First-principles data

Formula; Symmetry; System; Method; Remark; Result
lanthanum yttrium nickel phosphide (LaYNi2P2); No. 164; (0001) surface plane, outermost layer half a layer of La, subsurface NiP; r²SCAN; -; surface formation energy 1.58 J m-2
Bi2O(SO4)2; No. 2; (010) surface plane, outermost layer O, subsurface half a layer of O, half a layer of O and Bi; r²SCAN; -; "E − E_VBM of occupied surface states 0.94 eV; unoccupied surface-state position below the conduction band edge 0.11 eV; tensile surface stress τ averaged over in-plane directions 0.7 N/m"
inverse spinel magnesium orthostannate; No. 74; aluminum replacing tin (AlSn), at the defect's most favorable μ limit; r²SCAN with HSE06 band edges; further charges may be stable; "formation energy (charge 0, Fermi level at VBM) 1.50 eV; formation energy (charge -1, Fermi level at VBM) 3.51 eV"
Zn0.938Pt0.062O; No. 186; substitutionally disordered alloy; r²SCAN; The cell didn't keep the structure that is given, since its atoms moved up to 1.2 Å from their sites, so its values are those of a distorted form; cell volume per atom 11.9 A^3/atom
strontium zirconium oxide (Sr2Zr7O16); No. 148; (01-12) surface plane, outermost layer O, subsurface O, O, Zr and Sr, from the bulk band edges; r²SCAN; -; valence band maximum below the vacuum level 7.17 eV
tetragonal silicon disulfide; No. 122; phosphorus replacing silicon (PSi); r²SCAN with HSE06 band edges; -; "zero-phonon line for hole capture in charge state 0 2.66 eV; relaxation energy E_rel (hole capture, initial charge 0) 1.16 eV; mean energy of the phonons coupled to hole capture by a centre of charge 0 33 meV; lower limit of the Huang-Rhys parameter for hole capture at q = 0 35.1; classical barrier height Eb for nonradiative h⁺ capture at q = 0 0.48 eV; free-to-bound emission peak (radiative hole capture, initial q = 0) 1.50 eV"
beta-silicon nitride; -; cadmium replacing silicon (CdSi); HSE; further charges may be stable; "(0/-) charge transition level above the VBM 0.78 eV; (0/-) charge transition level below the CBM 4.99 eV; (-/2-) charge transition level above the VBM 1.48 eV; (-/2-) charge transition level below the CBM 4.29 eV"
strontium cobalt niobium oxide (Sr2CoNbO6); No. 225; (100) surface plane, outermost layer Sr2O2, subsurface CoNbO4, from the bulk band edges; HSE; -; conduction band minimum below the vacuum level 1.05 eV
monosodium phosphoramidate (NaPO3NH3); No. 173; vacant sodium site (VNa), in equilibrium with the competing phases the host would decompose into; r²SCAN with HSE06 band edges; further charges may be stable; "formation energy (charge 0, Fermi level at VBM) 2.55 eV; formation energy (charge -1, Fermi level at VBM) 4.40 eV"
gallium(III) sulfide (Ga2S3); No. 44; oxygen replacing sulfur (OS), Wyckoff 2a (0, 0, 0.24), at the chemical potential limit that most favors the defect; r²SCAN with HSE06 band edges; -; formation energy with the Fermi level at midgap 0.49 eV
potassium hexahydroxoplumbate(IV) (K2Pb(OH)6); No. 148; barium replacing potassium (BaK); r²SCAN with HSE06 band edges; -; "number of unpaired spins in charge state +1 0.00; number of unpaired spins in charge state 0 1; number of unpaired spins in charge state -1 0.00"
barium yttrium titanium oxide (Ba6Y2Ti4O17); No. 194; (10-10) surface plane, outermost layer Ba2O4 (out of Ba4Ti4O6), subsurface 2 O, Ba2Ti4O2 (out of Ba4Ti4O6) and 8 O, from the bulk band edges; HSE; -; conduction band minimum below the vacuum level 2.12 eV
A-type gadolinium oxide; -; (01-11) surface plane, outermost layer O, subsurface Gd; r²SCAN; -; sphere-integrated magnetic moment of the topmost gadolinium atoms 6.83 Bohr magnetons
CaNi2Al8; Pbam; (010) surface, ending in Al over CaAl; r²SCAN; -; tensile surface stress τ averaged over in-plane directions 1.5 N/m
BiSc6S3; P21/m; (100) surface, ending in Bi over Sc; r²SCAN; -; surface formation energy 0.76 J m-2
magnesium zinc oxide (MgZn2O3); No. 44; antisite magnesium on the zinc sublattice (MgZn), at the defect's most favorable μ limit; r²SCAN with HSE06 band edges; -; formation energy with the Fermi level at midgap 0.17 eV